First-principles data

* HfPd2 [I4/mmm], +1.6% biaxial strain in the (001) plane: PBE strain along the (001) plane normal -1.454 %
* YErV2O8 [I-4], +3% biaxial strain in the (001) plane: PBEsol strain along the (001) plane normal -2.572 %
* Mg6CdZnO8 [P4/mmm], -0.75% biaxial strain in the (001) plane: PBE strain along the (001) plane normal 0.630 %
* RbFeF4 [P4/mmm], +2% biaxial strain in the (001) plane: r2SCAN strain along the (001) plane normal -0.972 %